First-principles data

cubic cobalt (Co) (Fm$\bar{3}$m), Cu solute atom at the (111) surface, unreconstructed vicinal (332), close-packed B-type steps (triangular microfacet), terrace width 11.3 Å, one Cu per 7.3 Å of step length, Cu adatom at an hcp terrace site
functional: r2SCAN+rVV10 on rescaled PBEsol geometries
Cu site moment, m(Cu): 0.1 μ_B